[PBEsol on HSE06 geometries] monoclinic ZrO2 (P21/c), Zr(i), charge +3, spin 1/2, about C1 symmetry, nucleus: Zr with 7 O at 2.01 to 2.36 Å and 1 Zr at 2.57 Å, 2.57 Å from the atom with the most spin (remark: not checked against measurements): ⁹¹Zr quadrupole coupling constant CQ = 35.0 MHz
[PBE0-D3(BJ)//ωB97X-D3(BJ)] gas-phase electron-impact dissociative ionization e + NClBr2 → NBr2⁺ + Cl + 2e (remark: not checked against measurements): reaction threshold energy from thermochemistry at 0 K = 11.14 eV
[r2SCAN+rVV10] OH-terminated m-HfO2(-111) (terminal OH: 2.3 nm⁻², bridging OH: 2.3 nm⁻²), Al atom (bonded to 3 C, and to O of the surface) of intact adsorbed AlEt3, coverage 0.76 per nm² (remark: a bond of the surface opens): Al-C bond length (min) = 1.98 Å, maximum Al–C bond length = 2.09 Å, Al–O bond length to the surface = 1.83 Å, Δz above the uppermost heavy atom of the adsorbate-free surface = 0.9 Å
[r2SCAN+rVV10] rutile TiO2, (101) film strained 50% of the way to the lattice of WO2, space group P1, the ideal rutile cell's axes (remark: not checked against measurements; its symmetry isn't settled; undoped rutile TiO2 comes out much too soft): average a-axis polar displacement of titanium atoms = 0.001 Å, mean Ti polar displacement ⟨ub⟩ = 0.000 Å, average c-axis polar displacement of titanium atoms = 0.001 Å, ionic dipole moment per unit volume from formal charges = 0.2 μC/cm2
[r2SCAN on HSE06 geometries] cubic Y2O3 (Ia-3), F on O's site, charge 0, spin 1/2, about C1 symmetry, nucleus: F with 4 Y at 2.33 to 2.60 Å, part of the defect, 2.6 Å from the atom with the most spin (remark: this charge is never the stable one; in a test radical the isotropic part was over 25% off the all-electron value): isotropic ¹⁹F hyperfine coupling constant = 86.4 MHz, anisotropic ¹⁹F hyperfine constant b (A∥ = a + 2b) = 5.77 MHz
[r2SCAN ΔSCF on r2SCAN+rVV10 geometries] bare cubic TaN(100), distorted, C atom (in C6H15NSi; bonded to 3 H and C; one of 4 alike) of reacted SiH3(NiPr2) (split into C6H16NSi (on N and Ta) and H (on Ta)), coverage 0.65 per nm² (remark: its lab check passed, but had no case like this; the thin slab distorts; the surface is metastable, as it has a lower form; the slab is probably too thin, so it may be 0.4 eV off; other products may be lower; the hole is probably overscreened in this small cell): C 1s core-level binding energy relative to EF (calibrated against one experimental peak) = 285.81 eV
[DD-r2SCAN] 2H-AlN, v(N)–O(N) center, in its lowest form at each charge (remark: not checked against measurements): minimum eigenvalue of the elastic dipole tensor P(q = -1), electron chemical potential at the VBM (positive for a defect that expands the host) = -2.0 eV, middle eigenvalue of the elastic dipole tensor, charge state -1, EF at the valence band maximum (positive for lattice expansion) = 4.4 eV, elastic dipole tensor, max. principal value (q = -1, EF at VBM, > 0 for expansion) = 4.9 eV
[transition-state theory on r2SCAN+rVV10] a-SiCN:H with 39 at.% H (modeled as Si36N22C28H54), reaction Si-C + HBr → Si-Br + H-C of one molecule with one Si-C bond, at one 1.89 Å bond picked for a low transition state, with the attacked Si bonded to 1 H, 2 N and 1 C, and the leaving C to 1 H and 3 Si at angles of 99°, 112° and 124° to the bond (remark: not checked against measurements; the glass is a bond-switching model; may be several orders of magnitude too high; the highest of 2 saddles; no tunnelling or back reaction): log10 of the rate constant in s⁻¹ from the pre-reaction complex at 25 °C = -3.3, lg r at 25 °C (reaction frequency r per bond in s⁻¹, gas uptake equilibrated at 1 bar) = -3.3
[HSE06 on r2SCAN+rVV10 geometries] monolayer H-MoTe2 on a polar monolayer of α-In2Se3-type Ga2S3, 1×1 on 1×1 cells, the polar layer strained to fit, as the polar layer's dipole switches from away from H-MoTe2 to toward it (remark: not checked against measurements): change in the valence band offset (H-MoTe2's edge minus the polar layer's) = -1.611 eV, change in the mean electrostatic potential at H-MoTe2's atoms relative to the polar layer's = 1.596 V
[RPBE on rescaled rev-vdW-DF2 geometries] substitutional C on one Al site 1.1 Å below the Al-terminated Al3Ta(110) surface, C relaxes off the site (remark: the same calculation in rev-vdW-DF2 missed its lab check on pure metals): ΔE_sub for C replacing Al, with μ(C) = E(CH4, gas) − 2 E(H2, gas) and μ(Al) = E(solid Al) per atom = 3.92 eV, solute segregation energy (zero at the corresponding site 4.0 Å deep, negative where this site is more stable) = 0.46 eV
[PBEsol on r2SCAN geometries] orthorhombic Hf0.5Zr0.5O2 between W(001) electrodes with 6.0 more O per nm², model's 26 W atoms bonded to 14 W in the electrode in a stack (remark: atoms' shifts narrowly missed their lab check; one small model of the interface; the stack has a lower, rebuilt form): avg. W 4f ΔBE (initial state, vs. electrode-interior avg.) = 0.00 eV, lowest W 4f binding energy shift in the initial-state approximation, relative to the average binding energy in the electrode interior = -0.05 eV, highest W 4f binding energy shift without final-state screening, with zero at the mean line in the electrode interior = 0.05 eV
[optB88-vdW//rev-vdW-DF2] the reaction H2* → 2 H* on Mo(110) precovered with 1.7 (Cp) per nm², 1.75 nm² cell (remark: not checked against measurements): reaction energy at infinite separation of the adsorbed species = -0.97 eV
[HSE06+D3(BJ)] interstitial H near the interface of h-BN on monolayer MoS2, 0.5 Å into the h-BN from interface 1, bonded to 1 N at charge +1, bonded to 1 S at charge -1 (remark: one site in one model; includes a wider rearrangement of the stack; not converged with the cell's size; this method missed its lab check): ε(+1/-1) − E_VBM (monolayer MoS2) = 2.07 eV, transition level below conduction band of monolayer MoS2 (+1/-1) = 0.05 eV, transition level above valence band of h-BN (+1/-1) = 2.48 eV, transition level below conduction band of h-BN (+1/-1) = 3.05 eV
[r2SCAN meta-GGA] polar orthorhombic (Pca21) ZrO2 with Al on 6.25% of the cation sites and compensating vacancies on 1.56% of the O sites, with the dopants filling adjacent cation planes in turn, normal to the polar phase's b axis, stress-free, Zr30Al2O63 cell: εr^S (static, mean) = 27.7, static dielectric constant along the long a axis at fixed strain = 20.5, b-axis static k value at fixed strain = 29.0, static relative permittivity εr along the polar c-axis at constant strain = 33.8
[B3LYP-D4/C-PCM] second intermediate in the aqueous cleavage of the Ge-Si bond of Ge(SiH3)(OH)2-SiH3 (a cluster model of SiGe) by water (helped by F⁻), 3 further explicit waters, etchant at 1 mol/L, associative path; at this point: with the bond broken and a new group on the center: Ge–Si(leaving group) distance = 4.147 Å
[r2SCAN+rVV10] Si on S's site in free-standing monolayer 2H-WS2 (remark: not checked against measurements): formation energy when neutral (from diamond-structure Si and α-S) = 4.15 eV